At the r²SCAN shifted to the HSE06 gap level, Cd1 F8 Rb1 Sr2 [#47] shows a refractive index at 589 nm (along a) of 1.47, a refractive index at 589 nm (along b) of 1.58 and a refractive index at 589 nm (along c) of 1.47. According to r²SCAN+U shifted to the HSE06 gap, infinite-layer SrFeO2 has a refractive index at 589 nm (across c) of 2.20 and a refractive index at 589 nm (along c) of 2.79. At the r²SCAN shifted to the HSE06 gap level, AgNb3O8 [Cm] shows a refractive index at 589 nm (nearly perpendicular to the bc plane) of 2.15, a refractive index at 589 nm (along b) of 2.19 and a refractive index at 589 nm (at 8° from c) of 2.31. At the r²SCAN+rVV10 shifted to the HSE06 gap level, K2 Se4 Tl1 V1 [#121] shows a refractive index at 589 nm (across c) of 2.71 and a refractive index at 589 nm (along c) of 3.58. At the r²SCAN+rVV10 shifted to the HSE06 gap level, Cl2 Cs2 H2 Sr1 [#139] shows a refractive index at 589 nm (across c) of 1.68 and a refractive index at 589 nm (along c) of 1.69. At the r²SCAN shifted to the HSE06 gap level, Pr2(HPO3)3·H2O [#14] shows a refractive index at 589 nm (along b) of 1.67, a refractive index at 589 nm (at 3° from c) of 1.68 and a refractive index at 589 nm (nearly perpendicular to the bc plane) of 1.71. At the r²SCAN shifted to the HSE06 gap level, Ac1 Cl1 O6 P2 [#15] shows a refractive index at 589 nm (at 12° from a) of 1.73, a refractive index at 589 nm (along b) of 1.74 and a refractive index at 589 nm (at 10° from c) of 1.76. According to r²SCAN shifted to the HSE06 gap, LuB6O9(OH)3 [R3c] has a refractive index at 589 nm (across c) of 1.60 and a refractive index at 589 nm (along c) of 1.63. At the r²SCAN shifted to the HSE06 gap level, Rb2KNpF6 [P21/c] shows a refractive index at 589 nm (at 15° from c) of 1.46, a refractive index at 589 nm (along b) of 1.46 and a refractive index at 589 nm (at 49° from a) of 1.50. At the r²SCAN+rVV10 shifted to the HSE06 gap level, C8H16Br2S2Se [#15] shows a refractive index at 589 nm (at 15° from c) of 1.81, a refractive index at 589 nm (along b) of 2.23 and a refractive index at 589 nm (at 38° from a) of 2.31. According to r²SCAN+U shifted to the HSE06 gap, Ca3Mg2V3O12 [I41/acd] has a refractive index at 589 nm (across c) of 2.04 and a refractive index at 589 nm (along c) of 2.11. At the r²SCAN shifted to the HSE06 gap level, CrON [C2/m] shows a refractive index at 589 nm (at 19° from b) of 3.69, a refractive index at 589 nm (at 19° from c) of 4.18 and a refractive index at 589 nm (at 11° from a) of 4.61. According to r²SCAN+rVV10 shifted to the HSE06 gap, C16H22Br2N2 [#2] has a refractive index at 589 nm (at 41° from b) of 1.68, a refractive index at 589 nm (at 22° from a) of 1.90 and a refractive index at 589 nm (at 45° from c) of 1.91. At the r²SCAN+rVV10 shifted to the HSE06 gap level, C14H19NO3 [#4] shows a refractive index at 589 nm (along b) of 1.61, a refractive index at 589 nm (nearly perpendicular to the bc plane) of 1.68 and a refractive index at 589 nm (at 7° from c) of 1.75. At the r²SCAN shifted to the HSE06 gap level, Li1 Mn1 S2 [#58] shows a refractive index at 589 nm (along a) of 3.87, a refractive index at 589 nm (along b) of 3.95 and a refractive index at 589 nm (along c) of 4.17. At the r²SCAN shifted to the HSE06 gap level, Ag2 Na2 S4 Th1 [#12] shows a refractive index at 589 nm (perpendicular to the ab plane) of 2.37, a refractive index at 589 nm (along b) of 2.50 and a refractive index at 589 nm (along a) of 2.57. At the r²SCAN shifted to the HSE06 gap level, ordered Cd0.25Zn0.75O [#156] shows a refractive index at 589 nm (across c) of 2.19 and a refractive index at 589 nm (along c) of 2.46. According to r²SCAN+rVV10 shifted to the HSE06 gap, Cs1 Mn1 Sb1 [#129] has a refractive index at 589 nm (across c) of 3.79 and a refractive index at 589 nm (along c) of 3.26. According to r²SCAN+rVV10 shifted to the HSE06 gap, Cs3KAu2H6 [P-3m1] has a refractive index at 589 nm (across c) of 2.04 and a refractive index at 589 nm (along c) of 1.92. According to r²SCAN shifted to the HSE06 gap, Ac1 Fe1 I1 O6 [#149] has a refractive index at 589 nm (across c) of 0.56 and a refractive index at 589 nm (along c) of 1.94. At the r²SCAN+rVV10 shifted to the HSE06 gap level, C8H4Cu3N7 [#15] shows a refractive index at 589 nm (along a) of 1.84, a refractive index at 589 nm (perpendicular to the ab plane) of 2.20 and a refractive index at 589 nm (along b) of 2.23. According to r²SCAN+rVV10 shifted to the HSE06 gap, Cs1 Li2 P1 [#166] has a refractive index at 589 nm (across c) of 2.57 and a refractive index at 589 nm (along c) of 2.91. According to r²SCAN shifted to the HSE06 gap, Al1 O8 Rb1 S2 [#12] has a refractive index at 589 nm (along a) of 1.55, a refractive index at 589 nm (along b) of 1.55 and a refractive index at 589 nm (perpendicular to the ab plane) of 1.57. At the r²SCAN shifted to the HSE06 gap level, Ac1 Ca1 H2 P1 [#63] shows a refractive index at 589 nm (along a) of 3.31, a refractive index at 589 nm (along b) of 3.41 and a refractive index at 589 nm (along c) of 3.21. At the r²SCAN+U shifted to the HSE06 gap level, Co2 F8 Mg1 Sr1 [#10] shows a refractive index at 589 nm (at 16° from a) of 1.47, a refractive index at 589 nm (at 18° from c) of 1.48 and a refractive index at 589 nm (along b) of 1.50. At the r²SCAN+U shifted to the HSE06 gap level, Cl2 Cr3 F6 K2 [#14] shows a refractive index at 589 nm (at 10° from c) of 1.55, a refractive index at 589 nm (along b) of 1.58 and a refractive index at 589 nm (nearly perpendicular to the bc plane) of 1.62. According to r²SCAN+U+rVV10 shifted to the HSE06 gap, Cl5 Mo1 [#2] has a refractive index at 589 nm (at 63° from a) of 2.36, a refractive index at 589 nm (at 42° from a) of 2.56 and a refractive index at 589 nm (at 28° from b) of 3.17. At the r²SCAN shifted to the HSE06 gap level, MgGaRhO4 [P4122] shows a refractive index at 589 nm (across c) of 2.17 and a refractive index at 589 nm (along c) of 2.18. At the r²SCAN shifted to the HSE06 gap with spin–orbit coupling level, ordered Na0.5Li0.5PbBr3 [#146] shows a refractive index at 589 nm (across c) of 2.25 and a refractive index at 589 nm (along c) of 2.20. At the r²SCAN+U+rVV10 shifted to the HSE06 gap level, In2VBr6 [R3] shows a refractive index at 589 nm (across c) of 2.10 and a refractive index at 589 nm (along c) of 2.12. At the r²SCAN+rVV10 shifted to the HSE06 gap level, Bi1 Cs1 Ge1 S4 [#14] shows a refractive index at 589 nm (nearly perpendicular to the ab plane) of 2.55, a refractive index at 589 nm (along b) of 2.70 and a refractive index at 589 nm (at 10° from a) of 2.73. According to r²SCAN+rVV10 shifted to the HSE06 gap, C13H21NO3 [#4] has a refractive index at 589 nm (at 20° from c) of 1.56, a refractive index at 589 nm (along b) of 1.61 and a refractive index at 589 nm (at 26° from a) of 1.62.